gaseous Mg(NHMe)(NEtMe), name: (ethylmethylamido)(methylamido)magnesium by ωB97X-D3(BJ) => minimum center–ligand bond length r(Mg–N) 1.895 Å, longest Mg–N distance from the central atom to a ligand 1.902 Å, bond angle ∠(N–Mg–N) 177 deg